CuGaO2 (copper gallium oxide) (space group I4mm, no. 107) (at 12 GPa) was studied in r2SCAN+D3(BJ)-ATM (remark: doubtful: the average over energy may be far from the value at the Fermi level itself, and can even change the other way), where its N(E) within ~0.2 eV of E_F equals 0.262 states/eV per atom.
FeNi2 (space group Cmmm, no. 65) was studied in RPBE, where its N(E) within ~0.2 eV of E_F equals 0.823 states/eV per atom, its electron spin polarization in an energy window around E_F equals -62.34 % and its largest on-site spin moment equals 2.813 μ_B.